First-principles data

Formula; Case; Method; Remark; Result
gas-phase reaction Sc(SMe)3 → Sc(SMe)2 + SMe; -; CCSD(T)//PBE0-D3(BJ); not checked against measurements; bond dissociation enthalpy at 298 K 372.1 kJ/mol
fcc Ir; substitutional Ag atom (Ag_Ir); RPBE; the same calculation in PBEsol missed its lab check; isotropic elastic dipole (positive for lattice expansion) 5.5 eV
wurtzite BeO; N substitutional on O (N_O); DD-RSH-CAM; "the host's gap may be too wide; this method missed its lab check"; "trap level E_t − E_v (2+/+) 2.52 eV; trap depth E_c − E_t (2+/+) 9.16 eV; trap level E_t − E_v (+/0) 2.83 eV; trap depth E_c − E_t (+/0) 8.84 eV; trap level E_t − E_v (0/-) 4.23 eV; trap depth E_c − E_t (0/-) 7.44 eV"
single oxygen vacancy with 2 extra H near the amorphous SiO2/amorphous InGaZnO4 heterointerface (model 2); 5.7 Å into the a-SiO2 from interface 1; HSE; "one site in one model; not checked against measurements"; dissociation energy into 2 separate interstitial H atoms 5.0 Å into amorphous SiO2 (positive if bound), Fermi level at the conduction band minimum of amorphous InGaZnO4 1.57 eV